DFT results

compound	symmetry	case	theory	computed Eg [eV]
intermetallic ZnAl2	P-3m1	-1% biaxial strain in the (0001) plane	r2SCAN	0.0